DFT results

Crystal & System & Method & Remark & Result \\
\hline
a-B0.37Al0.29Ca0.23Na0.11O1.28 & - & r2SCAN+rVV10 & a learned potential made the glass & mass per unit volume 2.590 g/cc; elastic modulus (E) 64.541 GPa; mean cation coordination number 4.408; bond length (mean) 1.961 Å; formation energy per atom (E_form) -2.939 eV/atom \\
a-Ge0.67Zr0.22Ta0.11O2.06 & - & r2SCAN meta-GGA & a learned potential made the glass & static dielectric constant 9.935 \\
a-Se0.52As0.28Sb0.2 & - & r2SCAN+D3 & a learned potential made the glass & formation energy per atom (ΔEf) -0.079 eV/atom \\
amorphous Si11Te57S32 & - & r2SCAN+rVV10 & a learned potential made the glass; the alloy has partly unmixed; this method failed its lab check; its conductivities tend to be low & thermal conductivity at 600 K from Allen-Feldman theory 0.146 W m⁻¹ K⁻¹ \\
amorphous Fe63P18Si14B5 & - & r2SCAN meta-GGA & a learned potential made the glass; this method failed its lab check & phonon contribution to the thermal conductivity at 300 K 0.80 W m⁻¹ K⁻¹ \\
amorphous Ti63Ta24La13 oxide & - & r2SCAN+rVV10 & a learned potential made the glass; this method failed its lab check; its conductivities tend to be low & κAF(300 K) 0.914 W m⁻¹ K⁻¹; thermal diffusivity α at 300 K 0.367 mm²/s \\
a-Hf0.83Si0.1La0.07O1.97 & - & r2SCAN meta-GGA & a learned potential made the glass & static dielectric constant 17.029 \\
amorphous Sb46S54 & - & r2SCAN+rVV10 & a learned potential made the glass; this method failed its lab check; its conductivities tend to be low & thermal conductivity at 100 K from Allen-Feldman theory 0.154 W m⁻¹ K⁻¹; thermal conductivity at 150 K from Allen-Feldman theory 0.173 W m⁻¹ K⁻¹; thermal conductivity at 200 K from Allen-Feldman theory 0.182 W m⁻¹ K⁻¹; thermal conductivity at 250 K from Allen-Feldman theory 0.187 W m⁻¹ K⁻¹; thermal conductivity at 400 K from Allen-Feldman theory 0.194 W m⁻¹ K⁻¹; thermal conductivity at 500 K from Allen-Feldman theory 0.195 W m⁻¹ K⁻¹ \\
a-O-Zr-Si (16.7 at.% Zr and 16.7 at.% Si, balance O) & - & r2SCAN+rVV10 & a learned potential made the glass; this method failed its lab check; its conductivities tend to be low & thermal conductivity at 600 K from Allen-Feldman theory 0.917 W m⁻¹ K⁻¹ \\
a-Zn0.4In0.28Sn0.25Ga0.07O1.42 & - & r2SCAN+rVV10 & a learned potential made the glass; this method failed its lab check; its conductivities tend to be low & thermal conductivity at 600 K from Allen-Feldman theory 0.857 W m⁻¹ K⁻¹ \\
amorphous InGaZnO4 & O vacancy, mean over sites, Fermi level at the valence band's top, against O2 molecules & HSE06 hybrid DFT & this method failed its lab check; a learned potential made the glass; only 4 of 12 sites gave a value; the carrier often lies away from the defect & defect formation energy (q = +1) 0.80 eV \\
amorphous Sn70Zn30 oxide & - & r2SCAN+rVV10 & a learned potential made the glass; this method failed its lab check; its conductivities tend to be low & κAF(300 K) 0.817 W m⁻¹ K⁻¹; thermal diffusivity α at 300 K 0.323 mm²/s \\
amorphous silicon aluminum oxynitride (Si0.62Al0.38O1.431N0.253) & - & r2SCAN+rVV10 & a learned potential made the glass; the cells have voids; this method failed its lab check; its conductivities tend to be low & κAF(300 K) 1.08 W m⁻¹ K⁻¹; thermal diffusivity α at 300 K 0.540 mm²/s \\
amorphous silicon barium boron yttrium oxynitride (Si0.84Ba0.06B0.05Y0.05O1.328N0.375) & - & r2SCAN+rVV10 & a learned potential made the glass & optical dielectric constant 2.60; static dielectric constant 5.70 \\
a-O-Zr (33.3 at.% Zr, balance O) & Au interstitial defect (Au_i), mean across sites & HSE06 hybrid DFT & this method missed its lab check; a learned potential made the glass & vertical defect level above Ev, charge state -1 to 0 2.04 eV; vertical charge transition level below the CBM, charge -1 to 0 3.17 eV \\
amorphous silicon boron oxynitride (Si0.8B0.2O0.391N1.006) & - & r2SCAN+rVV10 & a learned potential made the glass & constant-volume specific heat (harmonic approximation, 100 K) 0.180 kJ/(kg K); constant-volume specific heat (harmonic approximation, 150 K) 0.333 kJ/(kg K); constant-volume specific heat (harmonic approximation, 200 K) 0.476 kJ/(kg K); constant-volume specific heat (harmonic approximation, 250 K) 0.604 kJ/(kg K); constant-volume specific heat (harmonic approximation, 300 K) 0.714 kJ/(kg K); constant-volume specific heat (harmonic approximation, 400 K) 0.885 kJ/(kg K) \\
a-Ti0.85Zr0.15Ox & - & r2SCAN+rVV10 & a learned potential made the glass & optical dielectric constant 5.61; static dielectric constant 32.3 \\
a-La0.74Al0.15Zr0.06Hf0.05O1.55 & - & r2SCAN+rVV10 & a learned potential made the glass & constant-volume specific heat (harmonic approximation, 100 K) 0.174 kJ/(kg K); constant-volume specific heat (harmonic approximation, 150 K) 0.247 kJ/(kg K); constant-volume specific heat (harmonic approximation, 200 K) 0.297 kJ/(kg K); constant-volume specific heat (harmonic approximation, 250 K) 0.332 kJ/(kg K); constant-volume specific heat (harmonic approximation, 300 K) 0.356 kJ/(kg K); constant-volume specific heat (harmonic approximation, 400 K) 0.386 kJ/(kg K) \\
Zr0.63Ti0.24Al0.13 amorphous alloy & - & r2SCAN meta-GGA & a learned potential made the glass; not converged & Seebeck coefficient S at 300 K 1.7 μV/K \\
a-In0.77Sn0.18Zr0.05O1.61 & - & r2SCAN+rVV10 & a learned potential made the glass & optical dielectric constant 4.44; static dielectric constant 17.6 \\
amorphous silicon calcium yttrium oxynitride (Si0.72Ca0.17Y0.11O1.291N0.323) & - & r2SCAN+rVV10 & a learned potential made the glass & volumetric mass density 3.00 g/cc \\
a-In0.72Hf0.28O1.64 & - & r2SCAN+rVV10 & a learned potential made the glass & minimum thermal conductivity κ_min at 300 K from the Cahill model 0.88 W m⁻¹ K⁻¹; high-temperature limit of the Cahill-Pohl minimum thermal conductivity 0.97 W m⁻¹ K⁻¹; longitudinal sound velocity vl 4.80 km/s; vT 2.42 km/s \\
amorphous Si70B15Y15 oxide & - & r2SCAN+rVV10 & a learned potential made the glass & constant-volume specific heat (harmonic approximation, 500 K) 0.871 kJ/(kg K); constant-volume specific heat (harmonic approximation, 600 K) 0.927 kJ/(kg K) \\
amorphous HfAl2O5 & In on Hf's site, mean over sites & HSE06 hybrid DFT & this method missed its lab check; a learned potential made the glass & vertical defect level above Ev, charge state 0 to -1 3.14 eV; vertical charge transition level below the CBM, charge 0 to -1 2.59 eV; vertical defect level above Ev, charge state -2 to -1 3.09 eV; vertical charge transition level below the CBM, charge -2 to -1 2.64 eV; vertical defect level above Ev, charge state -3 to -2 2.68 eV; vertical charge transition level below the CBM, charge -3 to -2 3.05 eV \\